When the elementary step Rh(CH2CHCH2)3* → Rh(CH2CHCH2)2(CH2CHCH)* + H* on CO-covered Rh(211) with 7.3 preadsorbed CO per nm² (periodic surface cell of 1.78 square nanometres) is calculated with r2SCAN+rVV10//rev-vdW-DF2 (remark: the same calculation in rev-vdW-DF2 missed its lab check on clean surfaces' barriers; the barrier may be too high, as the path starts above the reactants' lowest state; the slab's lower magnetic state isn't used; it binds differently on the clean surface), the energy of the transition state less that on the clean surface, both relative to the gas is 2.03 eV.
We ran r2SCAN+rVV10 on the band of the torsion of OH bonded to Si (mixed with the motion of the slab's own bonds; skeletal bend at Si bonded to four O; one mode per cell) at the reacting site after the step O-H* + SiMe3(NEt2) → O-SiMe2(NEt2)* + CH4 on amorphous SiO2 with 4.1 OH per nm² (1.5 nm² cell) (remark: one small patch, and a learned potential made the glass; the product may have lower forms; less sure, as it couples to atoms that were held) and found that its share of the named motion in the band is 41 %.